First-principles data

| formula | space group | system | functional | remark | result |
|---|---|---|---|---|---|
| bare Cu(111) | - | reaction [C5H3N]H* + RuO4 → [C5H3N]ORuO2(OH)* at a full inhibitor layer of pyridine (bound by pyridine → C5H4N* + ½ H2; 4.7 per nm²), 1.48 nm² cell | r²SCAN+rVV10 | - | QTAIM charge of the reacting C atom at the transition state 0.21 e; QTAIM charge of the reacting H atom at the transition state 0.08 e |
| fluorite-type PtAl2 | Fm-3m | r2SCAN structure | GGA-PBEsol | - | resistivity–mean free path product, constant-λ approximation 8.19 ×10⁻¹⁶ Ω m² |
| InCl₃ on β-Si₃N₄(0001) with surface coverages of 6.0 NH₂/nm² and 6.0 NH/nm² | - | adsorbed without dissociation, 0.67/nm² | r²SCAN+rVV10 | - | shortest In(adsorbate)-N(surface) bond length 2.18 Å; largest change in indium-chlorine bond length on adsorption 0.064 Å |
| bare (0001)-oriented ruthenium surface | - | Al atom (bonded to 3 Cl, and to 3 Ru of the surface) of intact adsorbed AlCl3, surface concentration Γ = 0.99 nm⁻² | PBEsol ΔSCF on r²SCAN+rVV10 geometries | not checked against measurements; at best metastable, as a reacted form is lower | aluminum 2p3/2 core-electron binding energy shift (ΔCEBE) from Al bonded to 3 Cl in gaseous AlCl₃, after addition of the work function of the surface without adsorbate -3.80 eV |